Task: estimate the PBEsol+SOC result for a Fe$_{3}$Ga$_{2}$(10$\bar{1}$1) slab in R$\bar{3}$m, #166 (6.7 Å film).
Answer: surface energy σ 1.99 J m-2

Task: estimate the vdW-DF3-opt2 result for a MgAg$_{2}$GeS$_{4}$(100) slab in I$\bar{4}$, #82 (5.6 Å film) (remark: doubtful: it includes the strain energy of another functional's geometry).
Answer: surface energy σ 0.53 J m-2